Calculated properties

Fe9Ge (C2/m, monoclinic), +1.6% strain applied along the [001] axis
functional: PBEsol
remark: doubtful
density of states N(E) averaged over approximately EF ± 0.2 eV: 0.810 states/eV per atom

V2CrMo (P4/mmm), on the lattice of V2CrMn
functional: PBEsol
C13: 246.3 GPa
C33: 591.6 GPa
C44: 83.02 GPa
maximum site-projected spin moment: 0.000 μB
Poisson's ratio (Voigt–Reuss–Hill average): 0.360
polycrystalline longitudinal sound velocity: 7.568 km s⁻¹

GdScGa (I4/mmm, tetragonal), in the unit cell of GdScSi
functional: PBEsol
computed VBM–CBM gap: 0.00 eV

CsNa2TaSe3O (Cm, monoclinic)
functional: PBEsol
hole conductivity effective mass (directional harmonic mean): 1.055 m_e

MnFe2Ni (P4/mmm, tetragonal), ε_biax = +1.6% in the (001) plane
functional: AM05
remark: doubtful
net spin moment: 0.75 Bohr magnetons per atom

AgScF4 (P4/mmm, tetragonal)
functional: PET-MAD-S 1.6+D3(BJ) (machine-learned potential)
G_Hill: 45.62 GPa
E_VRH: 119.7 GPa
C11: 179.6 GPa
C12: 97.36 GPa
C13: 57.69 GPa
C33: 173.1 GPa

TlInSn2Bi2 (Pm, monoclinic)
functional: PBEsol
remark: doubtful
density of states N(E) averaged over approximately EF ± 0.4 eV: 0.482 states/eV per atom

PbZnTe2 (R3m), +2% biaxial strain in the (0001) plane
functional: HSE06+D3
strain component in the direction normal to (0001): -2.291 %

Cs3SO4H (P-43m, cubic), +2% strain applied along the [111] axis
functional: TASK
average electron effective mass: 0.61 m_e

UMn2Ge2 (I4/mmm)
functional: HSE06
remark: doubtful: it includes the strain energy of another functional's geometry
E_form: -0.17 eV per atom

ZrPtSSe3 (Pm, monoclinic)
functional: BEEF-vdW
remark: without LO-TO splitting
ω_max(Γ): 365 1/cm

MoCo4Al5 (P4/mmm, tetragonal)
functional: HSE06
softest optical mode frequency at q = 0 (negative if unstable): 103.0 1/cm

PtAl4Ge (P4/mmm, tetragonal)
functional: r²SCAN
cell volume per atom: 17.8 Å³ per atom

Al6Si5 (R-3c, rhombohedral), in the unit cell of Al6Ge5
functional: PBEsol
hole conductivity effective mass (directional harmonic mean): 0.336 m_e
G_Hill: 42.42 GPa
E_VRH: 104.5 GPa
C11: 118.2 GPa
C12: 35.38 GPa

4H-SiC (P63mc), +4.5% shear strain between [1-100] and [11-20]
functional: TASK
average electron effective mass: 0.34 m_e
measured: unstrained SiC (4H, P63mc): electron mass = 0.36 m_e (300 K)

Sc2TiNbGe2 (P-4m2, tetragonal), ε_biax = +3% in the (001) plane
functional: r²SCAN
strain component in the direction normal to (001): -1.609 %